Simulation summary

Compound	Symmetry	System	Method	Remark	Result	observed
Cd3ZnSe4	P3m1	(11-20) surface, 6.3 Å film	HSE06@PBE	-	calculated band gap 2.70 eV	-
Ti2NbN3	I4/mmm	neutral N vacancy (next to 4 Nb and 2 Ti), 30-atom cell	DFT (PBEsol)	-	average nearest-neighbor outward relaxation at the defect site -0.050 Å; maximum atomic displacement in the host lattice 0.075 Å	-
P-aurous bromide	-	freestanding sheet, 3 layers thick	revTPSS	-	electron affinity (EA) 3.53 eV	-
ordered Al0.5Ga0.5P(11-20) slab	P3m1	slab thickness = 7.8 Å	PET-OMAD-S (machine-learned potential)	-	surface energy σ 0.86 J/m2	-
6R-calcium disilicide	-	substitutional As on the Si site (AsSi) (site 2 of 2), sublattice concentration 1/16	rVV10	-	DOS near EF (about ±0.4 eV) 0.262 states/eV per atom	-
ordered CdS0.6Se0.4(11-20) slab	R3m	slab thickness = 6.4 Å	MS2	doubtful: it includes the strain energy of another functional's geometry	surface energy σ 0.40 J/m2	-
ordered Hf0.5Ti0.5Cl4	P2	-	PBE+D3(BJ)	-	average distance from Hf to its 6 nearest neighbors 2.478 Å; average distance from Ti to its 6 nearest neighbors 2.382 Å	-
zinc-blende gallium monoarsenide(110) slab	F-43m	slab thickness = 8.2 Å	HSE06@PBE	-	calculated band gap 1.67 eV	bulk GaAs (ZnS type, F-43m): band gap = 1.35 eV (298 K)
YScAl2O6	R32	-	DFT (PBE)	-	direction-averaged hole mass mh (harmonic mean) 0.940 m_e; highest zone-center phonon frequency of the computed cell 741.1 1/cm	-
W12TaMo	P-1	-	SCAN	doubtful: it includes the strain energy of another functional's geometry	enthalpy of formation -0.04 eV/atom	-
AuAg(10-10) slab	R-3m	slab thickness = 4.2 Å	DFT (PBEsol)	-	DOS near EF (about ±0.2 eV) 0.312 states/eV per atom	-
FeSi-type osmium monosilicide(001) slab	-	slab thickness = 9.5 Å	DFT (PBEsol)	-	WF 4.93 eV	-
K2NiF4-type Sr2CrO4	-	-	DFT (PBE)	-	net magnetization 0.29 μB per atom	-
ordered KBr0.5Cl0.5	P4/mmm	neutral Cl vacancy (VCl), periodic cell with 32 atoms	DFT (PBEsol)	-	average nearest-neighbor outward relaxation at the defect site 0.076 Å; maximum atomic displacement in the host lattice 0.083 Å	-
MoSSe	-	substitutional Cl on the Se site (ClSe) in a sheet, dopant: Cl, 14.3%	DFT (PBEsol)	-	net spin magnetisation per cell 1 μB; max. atomic spin moment ms 0.234 μB	-
InS	P63/mmc	sheet, 2 layers	PBE+D3(BJ)	-	mean NN distance 2.534 Å; thickness d from the bottommost to the topmost atom 13.29 Å; mean interlayer d-spacing 8.110 Å	-
In2PAs	P3m1	-	r²SCAN+rVV10	-	elastic constant C44 25.07 GPa; isotropic Poisson ratio (VRH) 0.297; polycrystalline P-wave velocity 4.508 km s⁻¹; transverse acoustic velocity vT in polycrystalline form 2.424 km s⁻¹; elastic-constant Debye temperature TD 269.3 K	-
IrCuAl2	Pmmm	-3% biaxial strain in the (100) plane	DFT (PBE)	-	DOS near EF (about ±0.4 eV) 0.331 states/eV per atom	-
lead difluoride	Immm	substitutional O on the F site (OF), 6.25% O-doped, under +1.6% (110) epitaxial strain	DFT (PBE)	-	net spin magnetisation per cell 1 μB; max. atomic spin moment ms 0.511 μB	-
Bi3Sb3Se2STe6	Cm	-	r²SCAN+D4	doubtful: it includes the strain energy of another functional's geometry	enthalpy of formation -0.26 eV/atom	-
cobalt distannide	-	(101) surface slab, around 8 angstroms thick, outermost tin swapped out for silicon	DFT (PBEsol)	-	WF 4.62 eV	-
CoNi3Si8	Cmmm	neutral Ni vacancy (VNi) (site 2 of 2), pure-element reservoirs, 24-atom supercell	DFT (PBE)	-	defect formation energy 2.43 eV	-
MgTaN2	-	(110) surface slab, approximately 9 Å thick, {100} in cubic notation	DFT (PBEsol)	-	cell parameter a 4.254 Å; b 4.352 Å; mean NN distance 2.110 Å; thickness d from the bottommost to the topmost atom 6.662 Å	-
TaNbSi	P3m1	-	MACE-MPA-0 (machine-learned potential)	without LO-TO splitting	ω_max(Γ) 304 1/cm	-
Ge2N2O(010) slab	Cmc21	slab thickness = 11.7 Å	DFT (PBEsol)	-	ionization energy 6.67 eV	-
Fe6AlInC2	Fm-3m	-	DFT (PBE)	-	net magnetization 0.62 μB per atom	-
cuprite (dicopper oxide)	-	neutral Cu vacancy (VCu), 24-atom supercell, O-rich conditions	PBE+D3(BJ)	doubtful: it includes the strain energy of another functional's geometry	defect formation energy -0.18 eV	-
fcc aluminium(111) slab	-	slab thickness = 9.3 Å	WC	-	DOS near EF (about ±0.2 eV) 0.482 states/eV per atom	-
rutile titanium(IV) oxide	-	substitutional Cl on the O site (ClO), sublattice concentration 1/16	PBE0	-	calculated ε(lowest unoccupied) − ε(highest occupied) 0.000 eV	-
WVO4	P-6m2	N substituting for O (next to 3 V), 1 in 16	PBE+D3(BJ)	-	cell parameter a 2.799 Å; c-axis lattice parameter 9.766 Å; doped-site bond distance d_avg, averaged over the 3 nearest neighbours 1.906 Å; volumetric strain based on volume per atom 0.210 %	-
BiSb3Se3Te3	Cm	freestanding sheet, 2 layers thick	r²SCAN+D4	-	calculated smallest valence-to-conduction band gap at the same k-point 0.163 eV	-
PdNi2(001) slab	C2/c	slab thickness = 4.2 Å	vdW-DF	-	DOS near EF (about ±0.2 eV) 1.816 states/eV per atom; degree of spin polarisation around EF -77.85 %; max. atomic spin moment ms 0.784 μB	-